[DFT (r2SCAN)] CsCl-type TaRu: root-mean-square Fermi velocity = 5.01 10⁵ m/s